DFT results

Compound  Space group  System  Theory  Remark  m_e* [m₀]
BaMgTe2  R3m  -  GGA-PBEsol  doubtful  0.52
tetragonal YCuOSe  P4/nmm, tetragonal  -  DFT-LDA  -  0.21
tetragonal B4P2BiSb  P-4m2, tetragonal  -  MS0  -  0.27
rhombohedral In6AlP4As3  R3m, rhombohedral  -  r²SCAN  -  0.06
monoclinic Li2Hg2TeSe  C2/m, monoclinic  -  optPBE-vdW  doubtful: the gap is so narrow that the bands may be inverted  0.21
hexagonal SrPdO3  P63mc, hexagonal  -  DFT-LDA  -  1.70
orthorhombic Ag2SiS3  Cmc21, orthorhombic  -  DFT-LDA  -  0.19
tetragonal Zn2SnGeAs4  I-4, tetragonal  -  HLE16  -  0.04
MgZn5Se4Te2  P31m  -  GGA-PBEsol  -  0.12
Sr2Ge4Te5S  C2/m  -  GGA-PBEsol  -  0.13
cubic CsKS  F-43m, cubic  -  mBEEF  -  0.40
monoclinic KNaZr2O6  Cm, monoclinic  -  HSE  -  1.21
rhombohedral Ba3TaNbO8  R3m, rhombohedral  -  r²SCAN  -  0.45
monoclinic K2AcLaSe4  P2/m, monoclinic  -  GGA-PBEsol  doubtful  0.60
cubic dilithium oxide  Fm-3m, cubic  +4.5% uniaxial strain along [111], other dimensions held  DFT-LDA  -  0.51
tetragonal Rb2CsNbO4  I-42m, tetragonal  -  HSE  -  0.53